DFT results

Calculations on ScSiO2N in P63cm, #185 with r²SCAN yield a formation energy of -2.70 eV/atom. Calculations on Ta4WPd3Se in P4/nmm with LDA yield a repulsion by spin fluctuations μₛ of 0.05. With r2SCAN+U, we obtain for TiWO5 in P21/c, #14 (remark: without LO-TO splitting) a highest zone-center phonon frequency of 967 cm-1. Calculations on the (10-11) face of KF (potassium fluoride) in P63/mmc, #194 with r²SCAN yield a surface energy of 0.38 J/m2.